Calculated properties

| Formula | Case | Method | Remark | Relaxation energy in charge state 0, from the equilibrium geometry of charge state -1 [eV] |
|---|---|---|---|---|
| 4H-SiC | (Vac_Si–P_C) defect complex, hexagonal Si site plus cubic (k) C site, M(q = 0) = 1 μ_B, M(q = -1) = 0 μ_B | DD-r2SCAN | the same atoms are lower as another defect; the spin is unsure; it has rearranged away from the named sites; such values missed their lab check | 1.86 |